First-principles data

Ni₂Pd₅O₁₂ (001) surface [No. 10]
functional: r2SCAN+U
energy of adsorption of H₂O: -1.72 eV

Sc2Ti4GeO13 [Cm], (001) surface
functional: DFT-r2SCAN
energy of adsorption of H₂O: -1.32 eV

gurimite (barium orthovanadate), (0001)-oriented surface
functional: DFT-r2SCAN
energy of adsorption of H₂O: -0.79 eV

Sr2BiScO6 [P21/c], (001) surface
functional: DFT-r2SCAN
remark: with the H2O split
energy of adsorption of H₂O: -1.82 eV